DFT results

At the DD-RSH-CAM level, a Bi_B center in Al7BN8 [Cm] (alloy with ordered site occupancies) (remark: this charge state isn't settled) shows a distance from the Bi atom to its nearest neighbour, N (charge +2) of 2.08 Å, a displacement of the Bi atom from the lattice site (charge +2) of 0.08 Å, a distance from the Bi atom to its nearest neighbour, N (charge +1) of 2.17 Å, a displacement of the Bi atom from the lattice site (charge +1) of 0.11 Å, a distance from the Bi atom to its nearest neighbour, N (charge 0) of 2.25 Å and a displacement of the Bi atom from the lattice site (charge 0) of 0.13 Å.